Simulation summary

1. Nb6ON5 (I4/mmm, no. 139): MACE-MPA-0 (machine-learned potential) (remark: doubtful: the cell and its end members may not have kept one structure) energy of mixing from NbO and NbN in the Pm-3m structure 8.680 meV/atom